DFT results

| compound | system | functional | remark | formation energy in charge state 0 [eV] | formation energy in charge state -2 [eV] |
|---|---|---|---|---|---|
| interstitial O in amorphous InGaZnO4 of low density (5.53 g/cm³) | at a site where it rests at charge 0 as a peroxide ion, with O bonded to Zn at 1.98 Å, In at 2.17 Å, and O bonded to Ga at 1.99 Å, Zn at 2.05 Å, In at 2.57 Å, Fermi level at the conduction band minimum, against ½O2 | HSE06 | a learned potential made the glass; not checked against measurements, and a related check on crystals missed; one site in one model | 1.01 | -0.75 |